lautite (CuAsS) by r²SCAN+rVV10 => theoretical density 4.96 g/cm3, signed distance to the hull of all other phases (positive above) -10 meV/atom, cohesion energy 3.66 eV atom⁻¹; vs measured: CuAsS (lautite, Pna21): density = 4.878 g/cm³ (from X-ray cell)